orthorhombic YCuS2 in #62, (100) surface plane, d_slab = 19.9 Å
functional: SOGGA
ionization potential: 5.38 eV

triclinic BaCoP2O7 in #2, Si_P defect (site 1 of 2), 1-in-12 replacement
functional: HISS
remark: doubtful
calculated widest gap near the Fermi level: 2.765 eV

tetragonal BaCoNiP2 in #119, (100) surface plane, d_slab = 5.7 Å
functional: PBEsol
surface energy: 1.13 J/m²

triclinic Al6PAsSb4 in #1
functional: HSE06
calculated widest gap near the Fermi level: 1.483 eV
calculated gap between filled and empty levels: 1.483 eV

triclinic Pd5Al2 in #2, Pd_Al^0 defect, 28-atom supercell
functional: r2SCAN
mean outward shift of the defect site's first shell of neighbours: 0.040 Å
largest shift of a host atom: 0.305 Å

NbSiSb in P4/nmm
functional: HSE06
remark: doubtful: it includes the strain energy of another functional's geometry
energy of formation: -0.54 eV per atom

barite-type TlO4Cl, (100) surface plane, d_slab = 9.3 Å
functional: r2SCAN+rVV10
electron affinity: 1.97 eV

monoclinic TiRuO4 in #14
functional: MACE-MPA-0 (machine-learned potential)
volume: 10.8 Å³ per atom

tetragonal ordered PdSe0.5S0.5 in #77
functional: r2SCAN
volume: 18.7 Å³ per atom

GaAl6P6As in R3m, neutral F interstitial, 42-atom cell
functional: r2SCAN
largest shift of a host atom: 0.352 Å

monoclinic MgBeSe2 in #8, (010) surface plane, d_slab = 3.8 Å
functional: r2SCAN+D3(BJ)-ATM
ionization potential: 6.52 eV

orthorhombic Y5Ru2Ga in #69, Al_Ga defect, 1-in-4 replacement
functional: r2SCAN+rVV10
substitution energy: 0.62 eV

kesterite Cu2ZnSnSe4, Cd_Cu defect (site 1 of 2), 1-in-8 replacement
functional: N12
calculated widest gap near the Fermi level: 0.451 eV
calculated gap between filled and empty levels: 0.000 eV
experimental value: undoped Cu2ZnSnSe4 (tetragonal, I-4): band gap = 1.0 eV

cubic HfPdCuGa in #216
functional: r2SCAN+SOC
density of states within about 0.2 eV of the Fermi level: 0.341 states/eV per atom
mean Fermi velocity: 5.357 10⁵ m/s

tetragonal MgLa2YO in #123, F_O defect, 1-in-6 replacement
functional: PBEsol
density of states within about 0.4 eV of the Fermi level: 0.834 states/eV per atom

CrMn2Co in P4/mmm, (110) surface, 6.0 Å film
functional: r2SCAN
remark: doubtful
net moment: 1.27 μB per atom

monoclinic HfTiSnS6 in #8
functional: r2SCAN+D3(BJ)
energy of formation: -1.31 eV per atom

Hf2ZrSnSe8 in P2/m
functional: HISS
density of states within about 0.4 eV of the Fermi level: 0.068 states/eV per atom

cubic Cs2NaTlF6 in #225, Si_Tl defect, 1-in-4 replacement
functional: r2SCAN
substitution energy: -5.43 eV

monoclinic TiBi4 in #15, (001) surface plane, d_slab = 4.5 Å
functional: HSE06
density of states within about 0.2 eV of the Fermi level: 0.321 states/eV per atom

tetragonal MgHgZn2S4 in #121, In_Hg defect, 1-in-4 replacement
functional: LDA
calculated widest gap near the Fermi level: 1.311 eV
calculated gap between filled and empty levels: 0.000 eV

trigonal HfTiNbN3 in #156, (11-20) surface plane, d_slab = 4.6 Å
functional: BLYP
work function: 2.92 eV

cubic antiperovskite Sr3SnO
functional: vdW-DF-cx
remark: doubtful: it includes the strain energy of another functional's geometry
energy of formation: -1.65 eV per atom

tetragonal HfTiAuCu in #99, (110) surface plane, d_slab = 9.3 Å
functional: r2SCAN+SOC
remark: doubtful: it includes the strain energy of another functional's geometry
surface energy: 1.79 J/m²

rhombohedral ScHfP2 in #166
functional: PET-MAD-S 1.6 (machine-learned potential)
elastic constant C44: 99.33 GPa
Poisson's ratio (Hill average): 0.228
longitudinal speed of sound in a polycrystal: 5.735 km/s
transverse speed of sound in a polycrystal: 3.405 km/s
elastic Debye temperature: 426.3 K

monoclinic Tl5BiTe4 in #12, (110) surface plane, d_slab = 8.8 Å
functional: mTASK
calculated band gap: 1.92 eV

tetragonal ZrNi2Si2 in #139, Li_Ni defect, 1-in-10 replacement
functional: N12
remark: doubtful: it includes the strain energy of another functional's geometry
substitution energy: 1.25 eV

monoclinic Y6N5F in #12, (010) surface plane, d_slab = 15.5 Å
functional: r2SCAN
work function: 2.94 eV

monoclinic MgSnGeO3 in #8
functional: HSE06
calculated band gap: 2.60 eV

trigonal Ca3In4Ge2 in #157, Ge_i^0 defect, 27-atom simulation cell, with respect to the elemental phases
functional: HSE06
remark: doubtful: it includes the strain energy of another functional's geometry
defect formation energy: 2.05 eV

orthorhombic Cs2LiAgBr2Cl2 in #25
functional: r2SCAN+D3(BJ)
calculated band gap: 3.02 eV

Zr2TiMo3N6 in P312, neutral Zr-on-Mo antisite (site 1 of 3), 36-atom cell
functional: r2SCAN
mean outward shift of the defect site's first shell of neighbours: 0.026 Å
largest shift of a host atom: 0.126 Å